crystal	symmetry	method	remark	mixing energy relative to ThNF and ThNCl in the R3̄m structure [meV atom⁻¹]
Th₄N₄ClF₃	Cm, #8	r2SCAN+SOC	doubtful: it includes the strain energy of another functional's geometry	56.12